The Zn–Cr complex (Zn_{Si}–Cr_{i}) in c-silicon (charge 0, spin 2, about Cs symmetry, nucleus: Si with 4 Si at 2.33 to 2.42 Å and 1 Cr at 2.54 Å, 2.54 Å from the atom with the most spin, mean of 2 alike) was studied in PBEsol on HSE06 geometries (remark: the isotropic part lacks core polarization), where its isotropic ²⁹Si hyperfine coupling a equals 5.11 MHz and its axial ²⁹Si hyperfine coupling b (A∥ = a + 2b) equals 1.25 MHz.

Within PBEsol on HSE06 geometries, the Si–Si complex (Si_{Hf}–Si_{Hf}) in HfSiO4 (hafnium silicate) (I41/amd) (charge +2, spin 1, about C1 symmetry, nucleus: Si with 4 O at 1.60 to 1.71 Å, part of the defect, 7.06 Å from the atom with the most spin) (remark: the isotropic part lacks core polarization) is found to have an isotropic ²⁹Si hyperfine coupling a of 0.01 MHz and an axial ²⁹Si hyperfine coupling b (A∥ = a + 2b) of -0.05 MHz.

Substitutional Pt on the Si site in 4H-silicon carbide (4H polytype, charge +1, spin 1/2, on the hexagonal site of Si, about Cs symmetry, nucleus: Si with 4 C at 1.86 to 1.88 Å, 3.15 Å from the atom with the most spin) was studied in HSE06 hybrid DFT (remark: the isotropic part lacks core polarization), where its isotropic ²⁹Si hyperfine coupling a equals 12.9 MHz and its axial ²⁹Si hyperfine coupling b (A∥ = a + 2b) equals -0.79 MHz.

The C–C complex (C_{N}–C_{N}) in sinoite (disilicon dinitride oxide) (charge 0, spin 1, about C1 symmetry, nucleus: Si with 1 O at 1.62 Å, 1 N at 1.72 Å and 2 C at 1.81 to 1.82 Å, 1.82 Å from the atom with the most spin) was studied in HSE06 hybrid DFT (remark: the isotropic part lacks core polarization), where its isotropic ²⁹Si hyperfine coupling a equals 31.5 MHz and its axial ²⁹Si hyperfine coupling b (A∥ = a + 2b) equals -1.10 MHz.

Substitutional Hg on the Si site in beta-silicon nitride (P63/m) (charge +1, spin 3/2, about C1 symmetry, nucleus: Si with 4 N at 1.71 to 1.75 Å, 4.2 Å from the atom with the most spin, mean of 2 alike) was studied in DD-PBE0 on HSE06 geometries (remark: the ground state is unsure; the isotropic part lacks core polarization), where its isotropic ²⁹Si hyperfine coupling a equals 8.79 MHz and its axial ²⁹Si hyperfine coupling b (A∥ = a + 2b) equals 0.15 MHz.

Within HSE06 hybrid DFT, the F–H complex (F_{O}–H_{i}) in zircon (ZrSiO4) (charge -1, spin 1/2, about C1 symmetry, nucleus: Si with 1 H at 1.46 Å, 3 O at 1.65 to 1.68 Å and 1 F at 1.96 Å, 3.63 Å from the atom with the most spin) (remark: the isotropic part lacks core polarization) is found to have an isotropic ²⁹Si hyperfine coupling a of -62.8 MHz and an axial ²⁹Si hyperfine coupling b (A∥ = a + 2b) of -1.84 MHz.

Within r2SCAN on HSE06 geometries, substitutional Hg on the Si site in zinc blende SiGe (F-43m) (an ordered alloy, charge +1, spin 3/2, about Td symmetry, nucleus: Si with 4 Ge at 2.40 Å, 6.8 Å from the atom with the most spin, mean of 12 alike, the higher in isotropic coupling's size of 2 such) (remark: the ground state is unsure; probably depends on the cell's size; sensitive to the k-mesh; the isotropic part lacks core polarization) is found to have an isotropic ²⁹Si hyperfine coupling a of 0.81 MHz and an axial ²⁹Si hyperfine coupling b (A∥ = a + 2b) of -0.20 MHz.

Within r2SCAN on HSE06 geometries, Tc on Si's site in α-quartz SiO2 (P3221) (charge +1, spin 1, about C2 symmetry, nucleus: Si with 4 O at 1.59 to 1.66 Å, 3.23 Å from the atom with the most spin, mean of 2 alike) (remark: the isotropic part lacks core polarization) is found to have an isotropic ²⁹Si hyperfine coupling a of -7.18 MHz and an axial ²⁹Si hyperfine coupling b (A∥ = a + 2b) of -1.00 MHz.